Relaxed structures from a DFT study of an O vacancy near the interface of orthorhombic Hf0.5Zr0.5O2(100) on amorphous Al2O3

They can include metastable forms and reference structures, such as a clean host or a free molecule. Learned potentials proposed many of the starting structures, and made any amorphous part.

A periodic cell (Al108Hf50O361Zr50, charge -2), relaxed in HSE06:
569
Lattice="11.3553 11.343 0 -11.2586 11.343 0 0 0 24.4208" pbc="T T T"
O 3.378 8.219 0.042
O -4.179 15.228 0
O -7.701 8.14 0.115
O -3.829 8.723 0.115
O -6.81 10.723 0.075
O 4.544 10.753 0.069
O 7.177 15.249 0.061
O -2.686 17.481 0.115
O 1.417 3.412 0.168
O -2.686 6.118 0.162
O 6.389 12.767 0.157
O -5.044 12.859 0.161
O 1.395 14.748 0.189
O 4.765 15.807 0.247
O -6.61 15.724 0.254
O 7.888 9.042 0.382
O -1.222 10.08 0.367
O 10.174 10.208 0.431
O 1.916 11.021 0.414
O -2.334 13.484 0.424
O -0.162 6.477 0.509
O -9.449 10.989 0.516
O 9.114 13.555 0.525
O -0.194 17.835 0.516
Zr 6.528 10.6 0.91
Zr 4.258 6.562 1.026
Zr -4.883 11.033 0.959
Zr 4.194 17.66 1.039
Zr -9.34 13.012 1.136
Zr 1.972 12.984 1.127
Zr -2.464 15.645 1.122
Zr -2.415 4.26 1.153
Zr -0.175 8.323 1.232
Zr -0.165 19.687 1.272
Hf 1.149 5.108 1.391
Hf 1.073 16.427 1.417
Hf -3.786 18.69 1.378
Hf -3.749 7.233 1.505
Hf -8.038 9.71 1.472
Hf 3.368 9.714 1.451
Hf -1.385 11.956 1.532
Hf 5.653 14.232 1.457
Hf -5.722 14.351 1.484
Hf 9.947 12.022 1.607
O -7.47 13.126 1.823
O 3.822 13.179 1.803
O 5.978 6.087 2.04
O -3.136 10.947 1.962
O -0.668 15.384 2.044
O -0.629 4.097 2.09
O 1.544 8.678 2.086
O 8.182 11.098 2.086
O 1.592 19.946 2.063
O -5.386 6.26 2.255
O -1.854 7.947 2.405
O 0.461 1.167 2.517
O 2.815 5.691 2.529
O -6.21 10.201 2.461
O 0.461 12.495 2.458
O -3.93 14.761 2.544
O 2.826 17 2.499
O -1.746 19.305 2.508
O 5.118 10.298 2.574
O 7.394 14.762 2.561
O 3.855 8.028 2.746
O -2.899 17.077 2.747
O 1.666 3.421 2.768
O -2.942 5.689 2.791
O -7.461 8.012 2.759
O -5.195 12.546 2.752
O 1.642 14.78 2.796
O -0.741 10.308 2.86
O 6.048 12.694 2.883
O -0.665 21.663 2.902
O 0.384 6.473 3.078
O -4.191 8.574 3.109
O 7.142 8.591 3.125
O -8.642 10.921 3.133
O 2.649 10.988 3.086
O 0.427 17.756 3.093
O -1.867 13.11 3.191
O -6.354 15.286 3.225
O 4.936 15.343 3.171
O 9.498 13.18 3.268
Zr -2.49 9.672 3.708
Zr 8.821 9.696 3.719
Zr -6.915 11.981 3.736
Zr -0.122 2.937 3.781
Zr -4.726 5.115 3.828
Zr 2.122 7.45 3.765
Zr 4.396 11.991 3.765
Zr -0.135 14.251 3.759
Zr -4.648 16.499 3.786
Zr 2.159 18.773 3.789
Hf 3.094 4.131 4.09
Hf -1.413 6.38 4.062
Hf -5.965 8.635 4.088
Hf 5.348 8.691 4.072
Hf -10.477 10.918 4.122
Hf 0.835 10.903 4.073
Hf -3.694 13.199 4.075
Hf 7.629 13.18 4.094
Hf 3.137 15.438 4.087
Hf -1.404 17.764 4.052
O 5.446 6.616 4.617
O -3.555 11.132 4.644
O -8.054 13.385 4.632
O 3.241 13.409 4.646
O -1.252 15.705 4.646
O -1.259 4.371 4.684
O -5.832 6.618 4.723
O 0.971 8.889 4.667
O 7.761 11.13 4.705
O 1.025 20.218 4.664
O 0.183 1.312 5.142
O 2.425 5.855 5.123
O -2.072 8.108 5.08
O -6.59 10.388 5.117
O 0.214 12.635 5.099
O 2.484 17.174 5.11
O -2.033 19.482 5.133
O 4.699 10.407 5.164
O -4.307 14.915 5.155
O 7 14.883 5.183
O 1.343 3.577 5.402
O -3.196 5.836 5.381
O -7.732 8.123 5.4
O 3.584 8.14 5.38
O -0.926 10.379 5.434
O -5.431 12.653 5.394
O 1.357 14.908 5.412
O -3.151 17.209 5.356
O 5.883 12.635 5.463
O -0.842 21.734 5.467
O -0.158 6.597 5.806
O -4.658 8.868 5.806
O 6.619 8.859 5.814
O -9.175 11.115 5.845
O 2.119 11.116 5.823
O -2.393 13.4 5.814
O -6.907 15.662 5.842
O 4.415 15.652 5.834
O -0.113 17.94 5.8
O 8.919 13.399 5.865
Zr -2.548 4.097 6.41
Zr 4.244 6.382 6.377
Zr -0.282 8.646 6.391
Zr -4.783 10.906 6.387
Zr 6.525 10.903 6.425
Zr -9.289 13.156 6.401
Zr 2.006 13.152 6.394
Zr -2.508 15.456 6.381
Zr 4.292 17.704 6.406
Zr -0.237 19.983 6.411
Hf 0.979 5.168 6.716
Hf -3.53 7.422 6.706
Hf -8.03 9.7 6.745
Hf 3.276 9.711 6.74
Hf -1.269 11.97 6.704
Hf 10.047 11.977 6.74
Hf -5.756 14.238 6.731
Hf 1.011 16.5 6.709
Hf -3.476 18.785 6.71
Hf 5.553 14.228 6.754
O 6.089 6.277 7.232
O -0.711 4.01 7.318
O -5.216 6.278 7.27
O 1.545 8.613 7.309
O -2.983 10.847 7.321
O -7.465 13.086 7.318
O 3.829 13.09 7.328
O -0.681 15.352 7.302
O 1.595 19.954 7.316
O 8.332 10.851 7.356
O 0.477 1.131 7.74
O 2.749 5.695 7.694
O 0.505 12.471 7.714
O -3.988 14.773 7.734
O 2.779 17.023 7.698
O -1.772 7.963 7.757
O -6.245 10.216 7.797
O 5.057 10.216 7.827
O 7.32 14.769 7.766
O -1.716 19.312 7.782
O -2.845 5.681 7.994
O -7.398 7.963 8.015
O 3.913 7.972 8.003
O -0.653 10.213 8.027
O -5.108 12.509 8.047
O -2.8 17.034 7.977
O 1.63 3.41 8.055
O 6.194 12.509 8.084
O 1.659 14.747 8.058
O -0.598 21.559 8.053
O 0.399 6.31 8.453
O -4.124 8.53 8.456
O 7.183 8.535 8.458
O -8.597 10.822 8.509
O 2.699 10.83 8.501
O -1.844 13.123 8.476
O 9.475 13.131 8.508
O -6.34 15.34 8.491
O 4.959 15.351 8.499
O 0.439 17.653 8.452
Zr -0.178 2.877 9.049
Zr -4.666 5.164 9.015
Zr 2.145 7.39 9
Zr -6.856 11.933 9.048
Zr -0.147 14.215 9.036
Zr -4.617 16.512 8.996
Zr 2.181 18.729 9.007
Zr -2.448 9.716 9.07
Zr 8.863 9.721 9.095
Zr 4.444 11.933 9.061
Hf -10.461 10.817 9.304
Hf 0.836 10.813 9.287
Hf 3.121 4.005 9.367
Hf -1.407 6.393 9.35
Hf -5.908 8.578 9.406
Hf 5.399 8.584 9.409
Hf -3.637 13.193 9.409
Hf 7.672 13.194 9.432
Hf 3.154 15.347 9.363
Hf -1.364 17.741 9.354
O -5.909 6.543 9.841
O 5.395 6.54 9.825
O 0.955 8.814 9.926
O 1.004 20.157 9.937
O -1.209 4.374 10.016
O -3.579 11.17 9.982
O 7.738 11.177 10.009
O -8.04 13.318 9.96
O 3.265 13.323 9.961
O -1.171 15.716 10.001
O 2.479 5.736 10.232
O 2.521 17.077 10.234
O 0.217 1.196 10.3
O 0.267 12.536 10.282
O -4.198 14.941 10.317
O 7.095 14.935 10.348
O -1.994 8.117 10.411
O -1.946 19.462 10.427
O -6.549 10.337 10.512
O 4.756 10.338 10.527
O -3.18 17.234 10.542
O -3.223 5.883 10.55
O -0.984 10.433 10.625
O 10.323 10.436 10.645
O 1.323 3.485 10.726
O -7.767 8.062 10.671
O 3.543 8.065 10.669
O -5.506 12.697 10.731
O 5.799 12.691 10.746
O 1.364 14.826 10.721
O -4.519 8.896 11.016
O 6.794 8.901 11.016
O -0.17 6.615 11.18
O -9.18 10.93 11.203
O 2.127 10.926 11.201
O -2.354 13.364 11.161
O 8.951 13.37 11.186
O -6.878 15.577 11.245
O 4.423 15.579 11.246
O -0.126 17.956 11.18
Zr -9.383 12.904 11.533
Zr 1.925 12.9 11.524
Zr 4.109 6.278 11.637
Zr -0.237 8.753 11.642
Zr -2.636 15.503 11.648
Zr 4.154 17.619 11.639
Zr -2.679 4.156 11.661
Zr -4.786 10.859 11.701
Zr 6.522 10.86 11.719
Zr -0.193 20.095 11.656
Hf 0.793 5.05 11.896
Hf 0.843 16.39 11.894
Hf -3.43 7.412 11.959
Hf -3.38 18.757 11.969
Hf -7.915 9.536 12.12
Hf 3.402 9.538 12.126
Hf -1.251 11.947 12.167
Hf 10.057 11.948 12.188
Hf -5.948 14.061 12.246
Hf 5.368 14.069 12.241
O -5.401 6.833 12.347
O 5.904 6.843 12.339
O -0.857 4.123 12.671
O 2.353 5.922 12.728
O -2.861 10.674 12.7
O 8.445 10.681 12.734
O -0.814 15.458 12.657
O 2.398 17.275 12.723
O 1.51 8.53 12.791
O -7.857 13.315 12.787
O 3.456 13.312 12.773
O 1.555 19.874 12.795
O 0.384 1.643 12.932
O 0.432 12.975 12.918
O -4.162 14.708 12.958
O 7.146 14.717 12.977
O -2.995 5.7 13.104
O -1.634 8.073 13.112
O -0.186 10.342 13.104
O -2.957 17.038 13.099
O -1.583 19.421 13.129
O -0.132 21.694 13.114
O -6.108 9.785 13.187
O 5.206 9.792 13.199
O -5.159 12.242 13.223
O 6.154 12.249 13.237
O -7.492 7.699 13.438
O 3.819 7.697 13.436
O -3.92 8.251 13.825
O 7.383 8.254 13.83
O -1.879 1.96 13.919
O 1.357 3.874 13.917
Al -5.678 7.794 13.892
Al 5.63 7.782 13.905
O -8.443 10.429 13.91
O 2.874 10.424 13.917
O -1.834 13.294 13.899
Al -0.293 14.307 13.935
O 1.411 15.22 13.883
Al -0.347 2.975 13.956
Al 2.152 18.498 14.048
Al 2.115 7.15 14.051
Al -2.635 9.498 14.068
Al 8.665 9.498 14.098
Al 2.872 2.897 14.212
Al 1.201 9.895 14.189
Al 2.92 14.241 14.19
O -6.854 15.118 14.173
O 4.449 15.127 14.158
Al 1.243 21.248 14.204
Al -3.344 14.047 14.356
Al 7.959 14.043 14.37
O 0.303 6.362 14.471
O 0.351 17.703 14.466
Al -3.632 5.71 14.75
Al -1.149 7.335 14.725
Al -1.088 18.69 14.744
O -5.383 6.064 14.797
O 5.929 6.055 14.781
Al -3.571 17.058 14.762
Al 6.437 11.649 14.863
Al -4.873 11.664 14.855
Al -7.102 9.927 15.012
Al 4.209 9.925 15.034
Al 4.481 5.156 15.23
O -3.54 10.537 15.245
Al 4.511 16.509 15.211
O 1.587 8.41 15.288
O 7.763 10.527 15.288
O 2.796 17.151 15.35
O 1.617 19.757 15.293
O -3.212 4.113 15.423
Al 0.955 4.955 15.41
O 2.758 5.8 15.36
O -1.282 9.033 15.377
O -3.133 15.451 15.41
Al 1.008 16.293 15.396
O -1.227 20.392 15.392
O -6.04 8.509 15.494
O 5.271 8.502 15.508
O 7.054 13.125 15.515
O -4.277 13.152 15.502
O 2.33 13.452 15.541
O -0.511 3.853 15.602
O -10.548 10.967 15.643
O 0.768 10.953 15.625
O -8.963 13.448 15.568
O -0.431 15.163 15.577
O -2.404 6.587 15.728
O -2.348 17.942 15.723
O -6.262 11.305 15.81
O 5.054 11.301 15.831
O -8.08 9.911 16.53
Al -9.648 12.246 16.524
Al 1.666 12.239 16.499
Al -0.305 9.942 16.566
O 3.237 9.909 16.553
Al -0.267 21.302 16.59
Al -1.947 3.943 16.68
Al -1.856 15.248 16.654
Al -3.114 10.276 16.936
O 4.447 4.896 16.985
Al -5.207 8.125 17.006
Al 6.119 8.123 17.023
Al 2.194 8.621 16.955
Al 8.184 10.28 16.989
O 4.47 16.232 16.964
Al 2.228 19.976 16.957
O 1.155 5.221 17.223
Al -3.949 13.328 17.205
Al 7.364 13.302 17.216
O 1.197 16.572 17.216
O -2.245 2.294 17.326
O -3.474 8.604 17.316
O -2.195 13.609 17.307
O -4.681 6.436 17.436
O 7.845 8.606 17.351
O -1.516 10.856 17.409
O 9.788 10.879 17.449
O -4.6 17.77 17.39
Al 2.911 5.652 17.49
Al -6.996 10.98 17.494
Al 4.323 10.98 17.526
Al 2.946 17.004 17.489
Al -2.773 6.853 17.665
O -4.002 11.606 17.71
O 0.465 12.695 17.738
Al -2.714 18.174 17.708
O 0.424 1.371 17.771
O 3.07 7.37 17.778
O 0.691 9.146 17.794
O 7.317 11.611 17.788
O 2.818 11.989 17.829
O 3.11 18.723 17.777
O 0.743 20.519 17.817
O -5.984 9.394 17.934
O -8.5 11.966 17.851
O 6.467 14.545 17.888
O -4.815 14.579 17.922
Al 5.964 16.179 17.923
O -2.343 5.054 17.991
O 5.345 9.398 17.961
Al -5.325 16.227 17.982
O -2.157 16.373 17.951
O -1.006 7.13 18.239
O -0.939 18.519 18.219
Al -1.193 12.455 18.284
Al 10.12 12.492 18.29
Al 0.193 5.841 18.588
Al 0.214 17.196 18.572
O -6.232 11.605 19.009
O 5.082 11.626 19.047
Al 1.648 12.45 19.134
Al -9.643 12.43 19.174
O 3.085 5.332 19.302
Al 0.002 8.317 19.283
O 3.133 16.699 19.305
Al 0.026 19.675 19.297
Al -4.39 11.411 19.419
O 1.182 6.994 19.471
Al 6.912 11.428 19.51
O 1.218 18.35 19.482
Al -6.33 9.206 19.622
Al 4.993 9.157 19.646
O -3.214 18.007 19.623
O 1.664 2.842 19.747
O -3.356 6.782 19.726
O 1.706 14.206 19.719
O -5.333 16.301 19.743
O 5.883 16.255 19.688
O -1.125 2.125 19.816
O -0.478 4.73 19.773
Al 3.032 7.229 19.774
O 3.205 9.206 19.845
O -1.046 13.472 19.783
O -0.4 16.101 19.808
Al 3.06 18.587 19.767
O 4.958 7.423 19.87
O -6.343 7.466 19.879
O -8.112 9.197 19.85
O 0.485 11.176 19.92
O -2.422 11.515 19.89
Al -2.222 16.44 19.948
Al -2.292 5.12 19.966
O -10.806 11.194 19.963
O 8.843 11.525 19.988
O -1.526 8.875 20.116
Al 3.053 3.874 20.247
O -1.519 20.228 20.162
O -3.215 3.686 20.34
O -4.888 9.996 20.346
O -4.417 12.926 20.283
O -6.814 14.156 20.297
O -3.133 15.006 20.325
Al 3.068 15.241 20.255
Al 0.078 3.21 20.425
Al -5.031 6.437 20.353
O 6.407 9.983 20.415
Al -6.847 12.402 20.444
O 6.847 12.951 20.404
O 4.458 14.178 20.359
Al 0.131 14.561 20.422
Al -4.968 14.67 20.441
O -8.529 11.882 20.508
O 2.735 11.904 20.46
Al 4.403 12.422 20.457
Al 6.297 14.697 20.512
Al 6.29 6.492 20.577
Al -1.058 10.549 20.639
Al -2.646 13.293 20.617
Al -9.284 10.239 20.744
Al 2.003 10.26 20.694
Al 10.246 10.573 20.675
Al 8.636 13.31 20.675
O 0.757 8.958 20.938
O 0.79 20.319 20.951
Al -2.43 7.677 21.149
Al -2.473 18.937 21.124
O -2.01 5.978 21.569
O -1.976 17.268 21.599
O 7.158 7.717 21.728
O 2.89 7.219 21.75
O 3.018 18.537 21.797
O 2.516 4.289 21.933
O -6.289 11.601 21.948
O 2.48 15.7 21.923
O -3.597 8.688 22.047
O 4.904 11.649 21.988
O 0.219 2.777 22.132
O -4.917 6.226 22.087
Al -5.005 10.276 22.1
Al 6.069 10.294 22.117
O 0.267 14.122 22.13
O 5.642 5.867 22.201
O -5.02 14.524 22.27
O 6.259 14.818 22.318
O 0.442 6.335 22.439
Al 0.25 8.093 22.383
O -8.572 10.092 22.428
O 2.636 10.175 22.391
O -1.039 10.564 22.389
O 10.359 10.661 22.433
O -2.464 13.331 22.373
O 8.787 13.38 22.447
Al 0.15 19.543 22.386
O -6.042 8.871 22.538
O 5.091 8.866 22.5
O 0.397 17.794 22.464
Al 2.12 5.902 22.65
Al 2.067 17.309 22.642
O -1.628 19.526 22.738
Al -7.749 8.546 22.812
Al 3.376 8.601 22.771
Al 1.797 2.983 22.923
O -1.464 7.985 22.871
Al 1.824 14.382 22.942
Al 6.053 7.408 23.124
Al -4.747 7.761 23.114
O 7.455 10.647 23.091
Al -7.63 11.463 23.122
Al 3.57 11.482 23.209
Al -1.25 6.002 23.296
O -3.877 10.883 23.349
Al -5.462 15.881 23.323
Al -1.271 17.285 23.294
Al -1.102 2.486 23.444
Al -2.466 9.586 23.393
O -8.509 12.947 23.386
O 2.79 13.027 23.398
Al -1.062 13.797 23.409
Al 7.317 13.767 23.426
Al 6.111 16.285 23.435
Al 8.982 9.749 23.493
Al -3.863 13.66 23.472
O -1.264 4.24 23.78
O 0.779 8.933 23.803
Al 0.256 10.673 23.783
O -1.247 15.547 23.789
O 0.76 20.283 23.823
Al 0.376 22.083 23.857
O -0.115 12.425 24.224
O -0.082 1.157 24.26
O -5.371 6.659 24.343
O 2.44 5.836 24.356
O 2.415 17.168 24.356
